Calculated properties

## orthorhombic silicon carbodiimide nitride (Si2CN4) (Aea2, #41), carbon-site silver
DD-RSH-CAM results
remark: this charge state isn't settled
distance from the Ag atom to its nearest neighbour, N (charge +3): 2.23 Å
displacement of the Ag atom from the lattice site (charge +3): 1.48 Å
distance from the Ag atom to its nearest neighbour, N (charge +2): 2.15 Å
displacement of the Ag atom from the lattice site (charge +2): 1.59 Å

## cubic boron nitride (BN) (F-43m, #216), boron-site silver
r²SCAN results
distance from the Ag atom to its nearest neighbour, N (charge -1): 1.91 Å
displacement of the Ag atom from the lattice site (charge -1): 0.01 Å
distance from the Ag atom to its nearest neighbour, N (charge -2): 1.95 Å
displacement of the Ag atom from the lattice site (charge -2): 0.01 Å